{"formula": "a-InGaZnO4 at a low density of 5.24 g/cm³", "case": "Ga atom (bonded to 4 O; 3.46 Å from the defect) at an O vacancy holding two H (charge +2; as one H on metal and a hydroxyl; the missing O was bonded to 2 In and 2 Zn; nearest metals Zn at 1.9 Å, Zn at 2.0 Å, In at 2.3 Å, In at 2.7 Å and Ga at 3.5 Å)", "xc": "HSE06 on r2SCAN geometries", "remark": "such values missed their lab check; a learned potential made the glass", "quadrupole coupling C_Q of ⁷¹Ga [MHz]": 17.2}
{"formula": "amorphous Ga2O3 (a-Ga2O3)", "case": "Ga atom (neighbours O at 1.84, 1.92, 1.97 and 2.02 Å; H at 1.71 Å; nearest metal Ga at 2.87 Å; 1.7 Å from the defect) at an O vacancy holding one H (charge +1; as H on metal; the missing O was bonded to 3 Ga; nearest metals Ga at 1.7 Å, Ga at 1.9 Å, Ga at 2.5 Å, Ga at 3.1 Å and Ga at 3.5 Å)", "xc": "r²SCAN", "remark": "such values missed their lab check; a learned potential made the glass; the sign means little, as η is near 1", "quadrupole coupling C_Q of ⁷¹Ga [MHz]": 14.2, "field-gradient asymmetry η": 0.97}